First-principles data

At the HSE06 on r2SCAN geometries level, a Ga atom (bonded to 4 O; 3.48 Å from the defect) at an O vacancy holding one H (charge +1; as H on metal; the missing O was bonded to 2 Ga and 1 Zn; nearest metals Ga at 1.7 Å, Zn at 3.0 Å, Ga at 3.0 Å, Ga at 3.2 Å and Ga at 3.5 Å) in Ga-Zn-O in the amorphous phase (Ga:Zn at. ratio 2:1) (remark: such values missed their lab check; a learned potential made the glass; includes a lasting rearrangement of the glass) shows a C_Q(⁷¹Ga) of 17.9 MHz.
According to DFT-r2SCAN, a Ga atom (bonded to 5 O; 3.05 Å from the defect) at interstitial H (charge -1; as H on metal; nearest metals Ga at 1.6 Å, In at 2.1 Å, Ga at 3.0 Å, Ga at 3.0 Å and Ga at 3.3 Å) in In-Ga-O in the amorphous phase (In:Ga at. ratio 1:5) (remark: such values missed their lab check; a learned potential made the glass; usually not the lowest form at this charge) has a C_Q(⁷¹Ga) of 23.2 MHz and a quadrupolar asymmetry of 0.69.